Computed values

Formula  Symmetry  Theory  Transverse speed of sound in a polycrystal [km/s]  Elastic Debye temperature [K]
Al4GaB7N12  P3m1  PET-OMat-S (machine-learned potential)  6.688  1105
Zn6SSe5  Cm  GGA-PBE  2.389  279.1
ordered BeZn2Te0.5SSe1.5  Cm  PET-OMat-S (machine-learned potential)  2.640  316.1
Cd6Se2STe3  P31m  Stillinger-Weber (force field)  2.091  222.7
titanium vanadium cobalt nitride TiVCo6N2  Fm-3m  MACE-MPA-0 (machine-learned potential)  3.953  602.0
Si3GeC4  P-43m  GGA-PBE  6.701  989.5
PbSbAsO6  P312  SevenNet-l3i5 (machine-learned potential)  2.635  361.5
LaYB4C4  P4/m  GGA-PBE  4.860  719.7
ordered Sn0.125Si0.375Ge0.5  P-43m  GGA-PBEsol  3.273  379.9
hafnium aluminum niobium carbide Hf4AlNbC6  C2  MACE-MPA-0 (machine-learned potential)  3.896  561.0
ordered MgZnSn0.5Si0.5O4  Imm2  MACE-MPA-0 (machine-learned potential)  3.428  515.0
Ti2N2O  Cc  GGA-PBEsol  4.635  710.2
ordered K4Sb2.5P0.5  Cm  PET-MAD-S 1.6 (machine-learned potential)  1.843  180.6
Na3PN2O6  Imm2  GGA-PBEsol  2.182  300.7
ScIn3Ga4N8  P1  PET-MAD-S 1.6 (machine-learned potential)  3.443  484.0
intermetallic W12TaMo  P-1  EAM (force field)  2.832  373.2
ordered AlIn0.5Ga0.5O3  R3  SevenNet-l3i5+D3(BJ) (machine-learned potential)  4.282  663.2
Si3Ge5  P-43m  LDA  3.677  439.2
magnesium tantalum vanadium oxide MgTaVO6  Amm2  MACE-MPA-0+D3(BJ) (machine-learned potential)  2.144  284.1
Sn2PbGeSi4O16  Cm  MACE-MPA-0 (machine-learned potential)  4.286  655.4
intermetallic SrPdPt4  P-6m2  MACE-MPA-0 (machine-learned potential)  2.040  254.7
ordered Hf0.5Zr0.5SiSe0.25S0.75  I4mm  PET-OMAD-S (machine-learned potential)  3.482  449.3
intermetallic LaNi2Pt3  Cmmm  SevenNet-l3i5 (machine-learned potential)  2.054  265.1
intermetallic Pd2PtNi12  C2/m  MACE-MPA-0 (machine-learned potential)  2.935  426.6